Calculated properties

Task: estimate the DFT-PBEsol result for Al3GaS6 (P1).
Answer: longitudinal wave speed c_L in a polycrystal 4.957 km/s, transverse sound velocity v_t of the polycrystalline aggregate 3.000 km/s and elastic-constant Debye temperature T_D 356.1 K

Q: What does PET-OMat-S (machine-learned potential) give for cubic BaKSb (F4̄3m, cubic)?
A: The longitudinal wave speed c_L in a polycrystal is 2.997 km/s, the transverse sound velocity v_t of the polycrystalline aggregate is 1.462 km/s and the elastic-constant Debye temperature T_D is 135.1 K.

Task: estimate the DFT-PBEsol result for Rb2K2Au4SeS3 (Imm2).
Answer: longitudinal wave speed c_L in a polycrystal 2.031 km/s, transverse sound velocity v_t of the polycrystalline aggregate 1.090 km/s and elastic-constant Debye temperature T_D 118.2 K

Task: estimate the DFT-PBEsol result for tetragonal InZnZrHf (I4/mmm, tetragonal).
Answer: longitudinal wave speed c_L in a polycrystal 4.300 km/s, transverse sound velocity v_t of the polycrystalline aggregate 2.313 km/s and elastic-constant Debye temperature T_D 286.8 K

Task: estimate the PET-OMAD-S (machine-learned potential) result for half-Heusler IrTaGe.
Answer: longitudinal wave speed c_L in a polycrystal 4.598 km/s, transverse sound velocity v_t of the polycrystalline aggregate 1.892 km/s and elastic-constant Debye temperature T_D 244.5 K

Q: What does PET-OMAD-S (machine-learned potential) give for cubic SnHf₃O₈ (P4̄3m, cubic)?
A: The longitudinal wave speed c_L in a polycrystal is 5.071 km/s, the transverse sound velocity v_t of the polycrystalline aggregate is 1.597 km/s and the elastic-constant Debye temperature T_D is 244.1 K.

Task: estimate the DFT-r2SCAN result for cubic AuRhNb₆ (Pm3̄, cubic).
Answer: longitudinal wave speed c_L in a polycrystal 5.581 km/s, transverse sound velocity v_t of the polycrystalline aggregate 2.894 km/s and elastic-constant Debye temperature T_D 372.4 K

Q: What does DFT-PBEsol give for cubic BiGaBa₂O₆ (Fm3̄m, cubic)?
A: The longitudinal wave speed c_L in a polycrystal is 5.483 km/s, the transverse sound velocity v_t of the polycrystalline aggregate is 3.165 km/s and the elastic-constant Debye temperature T_D is 435.8 K.

Q: What does DFT-PBEsol give for cubic ZnIrTaMg (F4̄3m, cubic)?
A: The longitudinal wave speed c_L in a polycrystal is 4.571 km/s, the transverse sound velocity v_t of the polycrystalline aggregate is 2.237 km/s and the elastic-constant Debye temperature T_D is 301.0 K.

Task: estimate the DFT-PBEsol result for orthorhombic Pt₂La₄SiGe₅ (Fmm2, orthorhombic).
Answer: longitudinal wave speed c_L in a polycrystal 4.401 km/s, transverse sound velocity v_t of the polycrystalline aggregate 2.496 km/s and elastic-constant Debye temperature T_D 293.6 K

Task: estimate the DFT-PBEsol result for orthorhombic AlMgZr₂ (Cmmm, orthorhombic).
Answer: longitudinal wave speed c_L in a polycrystal 5.535 km/s, transverse sound velocity v_t of the polycrystalline aggregate 3.027 km/s and elastic-constant Debye temperature T_D 370.7 K

Q: What does DFT-PBEsol give for orthorhombic Mo₄TaHf (Cmmm, orthorhombic)?
A: The longitudinal wave speed c_L in a polycrystal is 5.448 km/s, the transverse sound velocity v_t of the polycrystalline aggregate is 2.921 km/s and the elastic-constant Debye temperature T_D is 382.4 K.

Q: What does DFT-PBEsol give for monoclinic AlRuO₄ (P2₁/c, monoclinic)?
A: The longitudinal wave speed c_L in a polycrystal is 8.398 km/s, the transverse sound velocity v_t of the polycrystalline aggregate is 4.508 km/s and the elastic-constant Debye temperature T_D is 703.7 K.

Q: What does DFT-r2SCAN give for monoclinic InAlZn₄Sr₂Si₂ (C2, monoclinic)?
A: The longitudinal wave speed c_L in a polycrystal is 4.989 km/s, the transverse sound velocity v_t of the polycrystalline aggregate is 3.075 km/s and the elastic-constant Debye temperature T_D is 369.8 K.

Task: estimate the DFT-PBEsol result for monoclinic NiTiSi (C2/m, monoclinic).
Answer: longitudinal wave speed c_L in a polycrystal 6.976 km/s, transverse sound velocity v_t of the polycrystalline aggregate 3.587 km/s and elastic-constant Debye temperature T_D 509.0 K

Q: What does DFT-PBEsol give for tetragonal Cu₂NiMn (I4̄m2, tetragonal)?
A: The longitudinal wave speed c_L in a polycrystal is 5.599 km/s, the transverse sound velocity v_t of the polycrystalline aggregate is 2.964 km/s and the elastic-constant Debye temperature T_D is 438.2 K.

Task: estimate the DFT-PBEsol result for tetragonal GaIn₃Sc₄Sr₄ (I4mm, tetragonal).
Answer: longitudinal wave speed c_L in a polycrystal 3.763 km/s, transverse sound velocity v_t of the polycrystalline aggregate 2.065 km/s and elastic-constant Debye temperature T_D 219.9 K

Task: estimate the DFT-PBEsol result for monoclinic AuNb₃Ta (Cm, monoclinic).
Answer: longitudinal wave speed c_L in a polycrystal 4.691 km/s, transverse sound velocity v_t of the polycrystalline aggregate 2.219 km/s and elastic-constant Debye temperature T_D 286.5 K

Task: estimate the DFT-PBEsol result for trigonal Sn₂InPd₉ (P3̄m1, trigonal).
Answer: longitudinal wave speed c_L in a polycrystal 4.662 km/s, transverse sound velocity v_t of the polycrystalline aggregate 2.188 km/s and elastic-constant Debye temperature T_D 293.0 K

Q: What does DFT-r2SCAN give for orthorhombic Al₂Ga₃InN₆ (Pmm2, orthorhombic)?
A: The longitudinal wave speed c_L in a polycrystal is 7.759 km/s, the transverse sound velocity v_t of the polycrystalline aggregate is 4.385 km/s and the elastic-constant Debye temperature T_D is 639.8 K.

Q: What does DFT-PBEsol give for orthorhombic NiRhY (Imma, orthorhombic)?
A: The longitudinal wave speed c_L in a polycrystal is 5.116 km/s, the transverse sound velocity v_t of the polycrystalline aggregate is 2.537 km/s and the elastic-constant Debye temperature T_D is 336.8 K.

Q: What does DFT-r2SCAN give for monoclinic GaAlHgSe₂ (C2/m, monoclinic)?
A: The longitudinal wave speed c_L in a polycrystal is 2.490 km/s, the transverse sound velocity v_t of the polycrystalline aggregate is 1.391 km/s and the elastic-constant Debye temperature T_D is 152.0 K.

Task: estimate the DFT-r2SCAN result for Mg2Sn3PbAs4 (Pm).
Answer: longitudinal wave speed c_L in a polycrystal 3.583 km/s, transverse sound velocity v_t of the polycrystalline aggregate 2.041 km/s and elastic-constant Debye temperature T_D 231.3 K

Task: estimate the DFT-PBEsol result for tetragonal Mg₂SiGeSb₄ (I4̄, tetragonal).
Answer: longitudinal wave speed c_L in a polycrystal 4.005 km/s, transverse sound velocity v_t of the polycrystalline aggregate 2.062 km/s and elastic-constant Debye temperature T_D 220.1 K

Q: What does PET-OMAD-S (machine-learned potential) give for cubic TiSeTe (F4̄3m, cubic)?
A: The longitudinal wave speed c_L in a polycrystal is 3.388 km/s, the transverse sound velocity v_t of the polycrystalline aggregate is 1.685 km/s and the elastic-constant Debye temperature T_D is 196.0 K.

Task: estimate the PET-OMat-S (machine-learned potential) result for cubic Ba₃PCl₃ (Pm3̄m, cubic).
Answer: longitudinal wave speed c_L in a polycrystal 3.969 km/s, transverse sound velocity v_t of the polycrystalline aggregate 2.330 km/s and elastic-constant Debye temperature T_D 228.6 K

Task: estimate the DFT-PBEsol result for orthorhombic B₃PAsSb (Imm2, orthorhombic).
Answer: longitudinal wave speed c_L in a polycrystal 7.564 km/s, transverse sound velocity v_t of the polycrystalline aggregate 4.789 km/s and elastic-constant Debye temperature T_D 647.3 K

Q: What does PET-OMAD-S (machine-learned potential) give for cubic Rh₃Ti₅ (Im3̄m, cubic)?
A: The longitudinal wave speed c_L in a polycrystal is 5.459 km/s, the transverse sound velocity v_t of the polycrystalline aggregate is 2.503 km/s and the elastic-constant Debye temperature T_D is 343.2 K.

Q: What does DFT-PBEsol give for orthorhombic Nb₂TaC₂ (Immm, orthorhombic)?
A: The longitudinal wave speed c_L in a polycrystal is 6.606 km/s, the transverse sound velocity v_t of the polycrystalline aggregate is 3.780 km/s and the elastic-constant Debye temperature T_D is 534.4 K.

Task: estimate the HSE03 result for KNa2TlBrCl3 (Pm).
Answer: longitudinal wave speed c_L in a polycrystal 3.090 km/s, transverse sound velocity v_t of the polycrystalline aggregate 1.694 km/s and elastic-constant Debye temperature T_D 183.4 K

Q: What does MACE-MPA-0 (machine-learned potential) give for cubic OsNbAs (F4̄3m, cubic)?
A: The longitudinal wave speed c_L in a polycrystal is 4.980 km/s, the transverse sound velocity v_t of the polycrystalline aggregate is 2.031 km/s and the elastic-constant Debye temperature T_D is 260.1 K.

Q: What does PET-OMAD-S (machine-learned potential) give for cubic PdSi (P2₁3, cubic)?
A: The longitudinal wave speed c_L in a polycrystal is 5.197 km/s, the transverse sound velocity v_t of the polycrystalline aggregate is 2.094 km/s and the elastic-constant Debye temperature T_D is 293.5 K.